MnTiO3 [R3c], (01-15) surface | r²SCAN+U | specific surface energy: 1.26 J/m²
Sc2Ti3Si4 [Pnma] | r2SCAN | ΔHf: -0.86 eV/atom
SrBi2O6 [P-31m] | r²SCAN, Reuss's bound at 300 K | r2SCAN-calculated K_Reuss at room temperature: 70.3 GPa
TiNiPt6 [P4/mmm] | r2SCAN | largest site-resolved magnetic moment: 1.19 μB | magnetic energy difference ΔE = E_other − EFM (lowest-energy other order): -70 meV per magnetic atom
Ni2InSbO6 [R3] | r2SCAN | calculated Eg^dir: 1.43 eV | calculated band gap with SOC: 1.35 eV
Fe5SiO8 [P2_1/c] | r²SCAN+U | largest site-resolved magnetic moment: 3.88 μB | magnetisation μ0M: 0.00 T | magnetic energy difference ΔE = E_other − EFM (lowest-energy other order): -111 meV per magnetic atom
Mo3Si4 [I4/mmm] | r2SCAN | bulk elastic modulus: 228 GPa
Cd4MnTe5 [I-4] | r²SCAN+rVV10 | volume per atom: 33.9 Å^3/atom